Computed values

According to DFT-LDA, tin platinum sulfide (SnPtS4) (No. 164) has an electron effective mass of 0.43 m_e.
According to BLYP, AcK2SbS4 (No. 10) (remark: doubtful) has an electron effective mass of 0.38 m_e.
At the DFT (r2SCAN) level, lutetium aluminum nitride (Lu4Al3N7) (No. 160) shows an electron effective mass of 0.30 m_e.
At the r²SCAN+D4 level, lithium strontium copper fluoride (LiSrCuF6) (No. 149) shows an electron effective mass of 4.83 m_e.
At the DFT (r2SCAN) level, rubidium sodium lithium hydride (Rb2NaLi3H6) (No. 5) shows an electron effective mass of 0.54 m_e.
According to DFT (PBEsol), In2Tl2RbCs3Te4 (No. 6) (remark: doubtful: two programs disagree under PBEsol) has an electron effective mass of 0.87 m_e.
At the DFT-LDA level, CsLiSe (P-6m2) shows an electron effective mass of 0.28 m_e.
At the DFT (PBEsol) level, GaAgSiSe4 (No. 82) shows an electron effective mass of 0.18 m_e.
According to HISS, ScGd5TeO12 (No. 1) has an electron effective mass of 0.66 m_e.
At the DFT (r2SCAN) level, K4Na2PBi (P-6m2) shows an electron effective mass of 0.12 m_e.
According to DFT (PBEsol), AuLa2LiO2Se2 (No. 115) has an electron effective mass of 0.25 m_e.
At the DFT (r2SCAN) level, BiFr4AsP4 (No. 42) shows an electron effective mass of 0.93 m_e.
According to DFT-LDA, indium aluminum sulfide (InAlS2) (No. 8) has an electron effective mass of 0.19 m_e.
According to hybrid DFT (HSE06), Na4H3F (No. 139) has an electron effective mass of 0.53 m_e.
At the DFT (r2SCAN) level, Al2In2Sb3As (No. 115) shows an electron effective mass of 0.06 m_e.
According to DFT (PBEsol), Cs5F4Br (No. 12) has an electron effective mass of 0.43 m_e.
According to mTASK, Ga5P4As (I-4m2) has an electron effective mass of 0.30 m_e.
At the DFT (PBEsol) level, stannite ZnAg2SiS4 shows an electron effective mass of 0.19 m_e.
According to TASK, Hg3BeMg2Se3Te3 (No. 8) has an electron effective mass of 0.13 m_e.
At the TASK level, sodium lithium selenide (NaLiSe) (No. 216) shows an electron effective mass of 0.33 m_e.
According to mBJ, MgGeO3 (magnesium metagermanate) (No. 11) has an electron effective mass of 0.50 m_e.
At the r²SCAN+rVV10 level, cesium calcium magnesium arsenide (Cs2CaMgAs2) (No. 115) shows an electron effective mass of 0.25 m_e.
At the DFT (r2SCAN) level, MgBaCs2I2Br4 (No. 139) shows an electron effective mass of 0.32 m_e.
At the TPSS level, LiCaP (P63/mmc) shows an electron effective mass of 0.52 m_e.
According to LMBJ, LiGaSe2 (lithium selenogallate) (No. 115) has an electron effective mass of 0.26 m_e.
At the DFT (r2SCAN) level, YSc2AlO6 (R3) (remark: doubtful) shows an electron effective mass of 2.02 m_e.
At the vdW-DF2 level, GaAlAgLiS4 (No. 82) shows an electron effective mass of 0.27 m_e.
According to DFT (r2SCAN), MgSbO3 (No. 148) has an electron effective mass of 0.71 m_e.
According to r²SCAN+rVV10, barium bismuth sulfide (BaBi2S4) (No. 166) has an electron effective mass of 0.33 m_e.
At the DFT (r2SCAN) level, barium tin lead oxide (Ba2SnPb3O6) (No. 1) shows an electron effective mass of 0.70 m_e.
According to SCAN+rVV10, Cd5S2Te3 (No. 119) has an electron effective mass of 0.09 m_e.
According to DFT-LDA, Cd2TiSe2S2 (Fmm2) has an electron effective mass of 0.62 m_e.